1. Ag3MgPd4 [I4/mmm, tetragonal]: r2SCAN interband part of Im ε(ω) at a photon energy of 3 eV 9.8, interband part of Im ε(ω) at a photon energy of 5 eV 4.5
2. Hf6NbZr [Amm2, orthorhombic]: r2SCAN interband part of Im ε(ω) at a photon energy of 0.5 eV 86, interband part of Im ε(ω) at a photon energy of 0.75 eV 65, interband part of Im ε(ω) at a photon energy of 1 eV 47, interband part of Im ε(ω) at a photon energy of 1.25 eV 39, interband part of Im ε(ω) at a photon energy of 1.5 eV 34, interband part of Im ε(ω) at a photon energy of 2 eV 22
3. CaLi2 [Fd-3m, cubic]: r2SCAN interband part of Im ε(ω) at a photon energy of 0.5 eV 18, interband part of Im ε(ω) at a photon energy of 0.75 eV 7.1, interband part of Im ε(ω) at a photon energy of 1 eV 4.0, interband part of Im ε(ω) at a photon energy of 1.25 eV 2.7, interband part of Im ε(ω) at a photon energy of 1.5 eV 2.0, interband part of Im ε(ω) at a photon energy of 2 eV 1.4
4. Ge6MgNi6 [P6/mmm, hexagonal]: r2SCAN interband part of Im ε(ω) at a photon energy of 0.5 eV 73, interband part of Im ε(ω) at a photon energy of 0.75 eV 53, interband part of Im ε(ω) at a photon energy of 1 eV 30, interband part of Im ε(ω) at a photon energy of 1.25 eV 25, interband part of Im ε(ω) at a photon energy of 1.5 eV 29, interband part of Im ε(ω) at a photon energy of 2 eV 20
5. AuPdPtSc [I-4m2, tetragonal]: r2SCAN interband part of Im ε(ω) at a photon energy of 3 eV 20, interband part of Im ε(ω) at a photon energy of 5 eV 8.5
6. RhRuSiZn [F-43m, cubic]: r2SCAN interband part of Im ε(ω) at a photon energy of 0.5 eV 21, interband part of Im ε(ω) at a photon energy of 0.75 eV 13, interband part of Im ε(ω) at a photon energy of 1 eV 10, interband part of Im ε(ω) at a photon energy of 1.25 eV 9.6, interband part of Im ε(ω) at a photon energy of 1.5 eV 9.0, interband part of Im ε(ω) at a photon energy of 2 eV 12
7. Bi2PSc2Sr2 [I4/mmm, tetragonal]: r²SCAN+rVV10 interband part of Im ε(ω) at a photon energy of 0.5 eV 13, interband part of Im ε(ω) at a photon energy of 0.75 eV 5.8, interband part of Im ε(ω) at a photon energy of 1 eV 5.8, interband part of Im ε(ω) at a photon energy of 1.25 eV 7.7, interband part of Im ε(ω) at a photon energy of 1.5 eV 8.4, interband part of Im ε(ω) at a photon energy of 2 eV 11
8. Bi2F11Zn [Ibam, orthorhombic]: r2SCAN interband part of Im ε(ω) at a photon energy of 3 eV 1.5, interband part of Im ε(ω) at a photon energy of 5 eV 1.4
9. Ga4IrRh3Y2 [P-4m2, tetragonal]: r2SCAN interband part of Im ε(ω) at a photon energy of 0.5 eV 63, interband part of Im ε(ω) at a photon energy of 0.75 eV 43, interband part of Im ε(ω) at a photon energy of 1 eV 39, interband part of Im ε(ω) at a photon energy of 1.25 eV 29, interband part of Im ε(ω) at a photon energy of 1.5 eV 27, interband part of Im ε(ω) at a photon energy of 2 eV 16
10. EuTc2O8 [P-3m1]: r²SCAN+rVV10 interband part of Im ε(ω) at a photon energy of 3 eV 0.39, interband part of Im ε(ω) at a photon energy of 5 eV 3.6
11. Al9Co2La [P6/mmm, hexagonal]: r2SCAN interband part of Im ε(ω) at a photon energy of 3 eV 20, interband part of Im ε(ω) at a photon energy of 5 eV 8.1
12. SrAg4In [F-43m]: r2SCAN interband part of Im ε(ω) at a photon energy of 0.5 eV 97, interband part of Im ε(ω) at a photon energy of 0.75 eV 23, interband part of Im ε(ω) at a photon energy of 1 eV 11, interband part of Im ε(ω) at a photon energy of 1.25 eV 20, interband part of Im ε(ω) at a photon energy of 1.5 eV 33, interband part of Im ε(ω) at a photon energy of 2 eV 24